First-principles data

Within G₀W₀@PBEsol, hexagonal Mn3Ge (space group P63/mmc) is found to have a G0W0/PBEsol hot-electron lifetime at 2 eV of 2.0 fs, a PBEsol+G₀W₀ inelastic mean free path (IMFP) of 2 eV electrons of 0.5 nm, a PBEsol+G₀W₀ inelastic mean free path (IMFP) of 5 eV electrons of 0.7 nm, a quasihole lifetime at 2 eV from one-shot GW on top of PBEsol of 3.1 fs, a hole inelastic mean free path at 2 eV (G0W0 on top of PBEsol) of 0.5 nm and an IMFP of majority-spin electrons relative to minority-spin electrons at 2 eV (single-shot GW, PBEsol orbitals) of 1.9.
Within G₀W₀@PBEsol, In3Te2 (space group R-3m) (start: PBEsol) is found to have a G0W0/PBEsol hot-electron lifetime at 2 eV of 10.1 fs, a PBEsol+G₀W₀ inelastic mean free path (IMFP) of 2 eV electrons of 8.9 nm, a quasihole lifetime at 2 eV from one-shot GW on top of PBEsol of 6.9 fs, a hole inelastic mean free path at 2 eV (G0W0 on top of PBEsol) of 4.0 nm and a PBEsol+G₀W₀ inelastic mean free path (IMFP) of 5 eV electrons of 2.0 nm.